Crystal; Case; Method; Remark; Result
otherwise H-covered Si(110); band of the Ge-Cl stretch of Cl bonded to Ge (one mode per cell) at the reacting site before the step Cl* + H* → HCl(g) (at two top atoms that face each other across a trough (Ge-Cl and Ge-H)), 1.3 nm² cell; rev-vdW-DF2; -; mean bond length ⟨r⟩ of the stretching bonds 2.226 Å
bare GaN(10-10); band of the Hf-Cl stretch of Cl bonded to Hf (one mode per cell) at the reacting site after the step HfCl4 → HfCl3* + Cl*, 1.0 nm² cell; rev-vdW-DF2; the product may have lower forms; mean bond length ⟨r⟩ of the stretching bonds 2.315 Å
SiO₂(101) (α-cristobalite, 4.9 single silanols/nm²); "band of the antisymmetric C-H stretch of CH3 bonded to C (mixed with the C-H stretch of CH2 bonded to C and N; 13 modes per cell) at the reacting site after the step O-H* + Hf(NEt2)4 → O-Hf(NEt2)3* + HNEt2, 1.6 nm² cell"; r2SCAN+rVV10; the product may have lower forms; "mean bond length ⟨r⟩ of the stretching bonds 1.093 Å; bond-projected interatomic force constant in Cartesian coordinates 29.7 eV/Å²"
hydroxylated TiO₂ (anatase) (001), terminal OH density 4.7/nm²; band of the O-H stretch of weakly hydrogen-bonded OH bonded to Ti (2 modes per cell), 1.3 nm² cell; r2SCAN+rVV10; the real surface's full reconstruction is left out; "mean bond length ⟨r⟩ of the stretching bonds 0.976 Å; bond-projected interatomic force constant in Cartesian coordinates 44.2 eV/Å²; H···O hydrogen-bond length 2.23 Å"
adsorbate-free monoclinic HfO₂(-111); "band of the C-H stretch of CH3 bonded to N (the lower in wavenumber of 2 such; one mode per cell) at the reacting site after the step SiMe2(NMe2)2 → SiMe2(NMe2)* + NMe2*, 1.3 nm² cell"; PBEsol; the product may have lower forms; mean bond length ⟨r⟩ of the stretching bonds 1.103 Å
clean Ru(0001) surface; band of the C-O stretch of O bonded to C and Ru (2 modes per cell) at the reacting site after the step W(CO)5* → W(CO)4* + CO* (earlier: W(CO)6 dissociates at its bond to CO), 1.0 nm² cell; PBEsol; the product may have lower forms; mean bond length ⟨r⟩ of the stretching bonds 1.238 Å
OH/H-terminated AlN(10-10) (one OH on each surface Al, one H on each surface N); band of the symmetric C-H stretch of CH3 bonded to Si (3 modes per cell) at the reacting site after the step O-H* + SiMe3(NMe2) → O-SiMe3* + HNMe2, 0.9 nm² cell; rev-vdW-DF2; the product may have lower forms; mean bond length ⟨r⟩ of the stretching bonds 1.104 Å
amorphous InGaZnO₄ surface carrying 6.9 × 10¹⁴ OH/cm²; band of the O-H stretch of weakly hydrogen-bonded OH bonded to two Zn (one mode per cell) at the reacting site after the step O-H* + MoO2Cl2 → O-MoO2Cl* + HCl, 1.2 nm² cell; r2SCAN+rVV10; "one small patch, and a learned potential made the glass; the product may have lower forms"; "mean bond length ⟨r⟩ of the stretching bonds 0.966 Å; bond-projected interatomic force constant in Cartesian coordinates 47.6 eV/Å²; H···Cl hydrogen-bond length 2.46 Å"
(2×1)-reconstructed Ge(100) surface with each dimer atom capped by a single H; "band of the N-C stretch of CH2 bonded to C and N (mixed with the N-C stretch of CH3 bonded to N; the higher in wavenumber of 2 such; one mode per cell) at the reacting site after the step Ge-H* + Hf(NEtMe)4 → Ge-NEtMe* + HfH(NEtMe)3, 1.3 nm² cell"; r2SCAN+rVV10; the product may have lower forms; "mean bond length ⟨r⟩ of the stretching bonds 1.460 Å; bond-projected interatomic force constant in Cartesian coordinates 18.3 eV/Å²; fraction of the band's vibrational character from the assigned motion 39 %"
bare Ir(111); band of the C-H stretch of CH bonded to two C and Pt (2 modes per cell) at the reacting site after the step Pt(MeCp)Me3 → C9H15Pt* + H* (Pt(MeCp)Me3 dissociates at a C-H bond of the ring's methyl), 1.0 nm² cell; r2SCAN+rVV10; the product may have lower forms; "mean bond length ⟨r⟩ of the stretching bonds 1.082 Å; bond-projected interatomic force constant in Cartesian coordinates 33.8 eV/Å²"
bare W(110); "band of the symmetric Ru-C stretch of CH bonded to two C and Ru (mixed with the symmetric W-Ru stretch of Ru bonded to five C and four W; one mode per cell) at the reacting site after the step RuCp2 → Ru(C5H5)* + C5H5*, 1.1 nm² cell"; r2SCAN+rVV10; the product may have lower forms; "mean bond length ⟨r⟩ of the stretching bonds 2.319 Å; bond-projected interatomic force constant in Cartesian coordinates 3.2 eV/Å²; fraction of the band's vibrational character from the assigned motion 64 %"
amorphous Si₃N₄ with 4.3 NH₂/nm² and 4.3 NH/nm²; band of the symmetric N-H stretch of weakly hydrogen-bonded NH2 bonded to Si (one mode per cell) at the reacting site before the step N-H* + HfCl4 → N-HfCl3* + HCl, 1.2 nm² cell; r2SCAN+rVV10; one small patch, and a learned potential made the glass; "mean bond length ⟨r⟩ of the stretching bonds 1.017 Å; bond-projected interatomic force constant in Cartesian coordinates 39.7 eV/Å²; H···N hydrogen-bond length 2.34 Å"
clean Co(0001) surface; band of the N-H stretch of NH bonded to C and two Co (one mode per cell) at the reacting site after the step aniline → NHPh* + H* (aniline dissociates at a bond to H), 0.8 nm² cell; r2SCAN+rVV10; the product may have lower forms; "mean bond length ⟨r⟩ of the stretching bonds 1.023 Å; bond-projected interatomic force constant in Cartesian coordinates 37.5 eV/Å²"
bare Rh(111); band of the symmetric Rh-C stretch of CH3 bonded to two Rh (one mode per cell) at the reacting site after the step OMe* → O* + CH3* (earlier: OMe is adsorbed alone), 1.0 nm² cell; PBEsol; the product may have lower forms; mean bond length ⟨r⟩ of the stretching bonds 2.117 Å
hydroxyl-terminated α-Al₂O₃(0001) (15.3 μ-OH/nm²); "band of the symmetric Mo-F stretch of F bonded to Mo (mixed with the Al-O stretch of OH bonded to two Al; bend of OH bonded to two Al; one mode per cell) at the reacting site before the step O-H* + O-MoF5* → (O)2MoF4* + HF (earlier: MoF6 binds at O-H and loses F as HF), 1.4 nm² cell"; rev-vdW-DF2; -; mean bond length ⟨r⟩ of the stretching bonds 1.871 Å
hydroxylated w-ZnO(0001) with a bridging OH density of 5.6 nm⁻²; "band of the Zn-O stretch of OH bonded to Hf and Zn (mixed with the Zn-O stretch of O bonded to Hf and Zn; one mode per cell) at the reacting site after the step O-H* + HfCl4 → O-HfCl3* + HCl, 1.1 nm² cell"; rev-vdW-DF2; "the slab has an unscreened polarization field; the product may have lower forms"; mean bond length ⟨r⟩ of the stretching bonds 1.982 Å